Computed values

crystal & space group & lab value & functional & remark & formation energy per atom [eV per atom] \\
\hline
ordered AgGa0.5Al0.5O2 & P-3m1 & - & LDA & - & -1.84 \\
ordered Sn0.5Si0.5Se2 & F-43m & - & MACE-MPA-0 (machine-learned potential) & - & 0.15 \\
ordered Ga0.5Al0.5P0.5Sb0.5 & R3m & - & PBEsol & doubtful: it includes the strain energy of another functional's geometry & -0.25 \\
Ba2CdB6O12 & R-3 & - & PBE & doubtful: it includes the strain energy of another functional's geometry & -2.56 \\
Ta2Nb2CN3 & C2/m & - & MACE-MPA-0 (machine-learned potential) & - & -0.93 \\
NiWO4 & P2/c & formation enthalpy = -1128.4 kJ/mol (298 K) & PBE+U & - & -1.93 \\
Re2Si & I4/mmm & - & PBE & doubtful: it includes the strain energy of another functional's geometry & -0.20 \\
Cs4SnPI3 & P-6m2 & - & PBEsol & - & -1.04 \\
Ti3AlSi & Pm-3m & - & WC & - & 0.13 \\
SrMnPt & Pmc2_1 & - & PBE & - & -0.37 \\
VSnS4 & P-3m1 & - & PBE+rVV10L & doubtful: it includes the strain energy of another functional's geometry & -0.61 \\
CsInHf2O6 & P4/mmm & - & MACE-MPA-0 (machine-learned potential) & - & -2.58 \\
Bi2Te2S & R3m & - & PET-OMat-S (machine-learned potential) & doubtful: it includes the strain energy of another functional's geometry & -0.21 \\
AuBS2 & I-42d & - & PBE & - & -0.07 \\
Ca3GeS & Imma & - & LDA & - & -1.19 \\
ordered Nb0.5Ta0.5Si2 & Pmma & - & LDA & - & -0.42 \\